r2SCAN+U predicts that tetragonal Hf2NiO6 (space group P42/mnm) has a density of 8.42 g/cm^3.
r2SCAN+rVV10 gives trigonal AlYAs2 (space group P3m1) a density of 4.54 g/cm^3, a formation energy with respect to competing phases of 266 meV/atom and a cohesive energy (E_coh) of 4.51 eV/atom.
DFT-r2SCAN gives triclinic HfInAuF6 (space group P-1) a density of 7.87 g/cm^3, a formation energy with respect to competing phases of 50 meV/atom, a cohesive energy (E_coh) of 5.01 eV/atom and a density of states at the Fermi energy of 0.04 per eV per atom.
DFT-r2SCAN predicts that tetragonal Fe3Ba2O7 (space group I-4) has a density of 4.00 g/cm^3, a formation energy with respect to competing phases of 121 meV/atom and a cohesive energy (E_coh) of 5.26 eV/atom.